In2MnHf2S6 (space group C2/m) was studied in DFT (r2SCAN), where its net spin moment equals 0.45 μB/atom. Vac$_{Se}^{0}$ (site 2 of 6) in Mg$_{3}$Cd$_{5}$Se$_{8}$ (space group Pm) (32-atom cell) was studied in MN15, where its computed max. energy gap near E$_{F}$ equals 3.836 eV and its computed E$_{LUMO}$ − E$_{HOMO}$ equals 3.836 eV. CuMgP$_{2}$O$_{7}$ (space group C2/c) was studied in BEEF-vdW, where its net spin moment equals 0.09 μB/atom. Sc$_{Ir}$ in B2 IrAl (1 in 16) was studied in PET-OMat-S (machine-learned potential), where its substitution energy E$_{sub}$ equals 1.88 eV. the Pd$_{2}$Cu$_{7}$ (0001) surface (space group P$\bar{3}$1m) (12.5 Å film) was studied in hybrid DFT (HSE06) (remark: doubtful: it includes the strain energy of another functional's geometry), where its γ$_{surf}$ equals 1.35 J m-2. the Pd$_{3}$Cu (0001) surface (space group P6$_{3}$/mmc) (8.9 Å film) was studied in DFT (PBEsol), where its computed bandgap equals 0.00 eV. the Fe$_{4}$CoGa$_{2}$ (0001) surface (space group R$\bar{3}$m) (5.8 Å film) was studied in DFT-LDA, where its net spin moment equals 1.55 μB/atom. Within DFT (r2SCAN), the (11-20) surface of Ag6Al (space group R-3) (11.3 Å film) is found to have a γ$_{surf}$ of 1.07 J m-2. Within SevenNet-0 (machine-learned potential), HfMoN$_{2}$ (space group P$\bar{6}$m2) (remark: doubtful: it relaxed to a cell whose proportions differ from the given one's by over 8%) is found to have a formation energy of -0.96 eV atom⁻¹. Vac$_{Ca}^{0}$ (13-fold site) in Ca$_{6}$AuAg (space group I4/mmm) (32-atom cell) was studied in DFT (PBEsol) (remark: doubtful: it relaxed to a cell whose proportions differ from the given one's by over 8%), where its mean density of states in a window of roughly ±0.4 eV centred on E$_{F}$ equals 0.912 states/eV per atom. Within DFT (r2SCAN), Vac$_{Pt}^{0}$ (next to 3 Al, 5 Cu and 3 Pt) in Pt$_{4}$Cu$_{3}$Al$_{3}$ (space group P1) (30-atom cell, from the pure elements) is found to have an energy of formation of 2.11 eV. Within vdW-DF-cx, AuSnBi (space group F-43m) is found to have an average Fermi velocity of 7.653 10⁵ m/s. Sc$_{4}$Ag$_{2}$ZnCd (space group C2/m) was studied in PET-OMat-S (machine-learned potential), where its Hill shear modulus equals 31.79 GPa, its Young's modulus E in the Hill approximation equals 83.30 GPa, its frequency of the highest optical mode at Γ in the computed cell equals 223.7 cm⁻¹, its formation energy referenced to the Pmma phases of Sc$_{2}$AgZn and Sc$_{2}$AgCd equals 8.729 meV atom⁻¹, its Poisson's ratio (Voigt–Reuss–Hill average) equals 0.310 and its aggregate compressional wave velocity V$_{P}$ equals 4.456 km/s. Within SOGGA, the HfRuFeGa (110) surface (space group F$\bar{4}$3m) (8.6 Å film) is found to have an electron work function of 4.44 eV. Within vdW-DF3-opt2, Zr6MnAu (space group Cmmm) is found to have a mean density of states in a window of roughly ±0.4 eV centred on E$_{F}$ of 1.041 states/eV per atom. A neutral As vacancy in CsRb2Ag3As2 (space group R-3m) (32-atom cell) was studied in r2SCAN0 (remark: doubtful), where its computed max. energy gap near E$_{F}$ equals 1.308 eV and its net spin magnetic moment per cell equals 1 μ_B. Ag$_{3}$AuSn$_{4}$Sb$_{4}$ (space group Pc) was studied in DFT (r2SCAN) (remark: doubtful: it includes the strain energy of another functional's geometry), where its formation energy referenced to the Pbca phases of AuSnSb and AgSnSb equals 32.31 meV atom⁻¹. Al$_{i}^{0}$ in ScAl$_{4}$N$_{5}$ (space group I$\bar{4}$m2) (50-atom cell) was studied in r2SCAN+D3(BJ)-ATM, where its net spin magnetic moment per cell equals 1 μ_B and its largest on-site spin moment equals 0.221 μ_B. Within HSE03, Ta$_{4}$V$_{4}$Pd (space group Cm) is found to have a computed bandgap of 0.00 eV. Within PBE0, In$_{Se}^{0}$ (site 3 of 4) in InGa$_{3}$Te$_{2}$Se$_{2}$ (space group P3m1) (48-atom cell) (remark: doubtful: a hybrid seldom loses a moment, so this one has probably kept a false state from its start) is found to have a computed max. energy gap near E$_{F}$ of 0.637 eV, a computed E$_{LUMO}$ − E$_{HOMO}$ of 0.000 eV, a net spin magnetic moment per cell of 0.000 μ_B and a largest on-site spin moment of 0.000 μ_B. Within vdW-DF-cx, Cu$_{Au}$ in BaAu$_{2}$Sn (space group P6$_{3}$/mmc) (25% Cu) is found to have a mean density of states in a window of roughly ±0.4 eV centred on E$_{F}$ of 0.449 states/eV per atom. Within DFT (PBEsol), a slab cut parallel to the (10$\bar{1}$0) plane of RuZn$_{2}$Si (about 10 Å thick (on the ordered crystal's own axes), with Fe for the outermost Ru) is found to have an electron work function of 4.23 eV. TaCo$_{2}$NiSi$_{5}$ (space group P3m1) was studied in hybrid DFT (HSE06) (remark: doubtful: it includes the strain energy of another functional's geometry), where its formation energy equals -0.34 eV atom⁻¹. Within DFT (PBEsol), Si$_{Sb}$ (site 3 of 3) in In$_{6}$AsSb$_{5}$ (space group P$\bar{1}$) (1 in 10) is found to have a substitution energy E$_{sub}$ of 0.86 eV.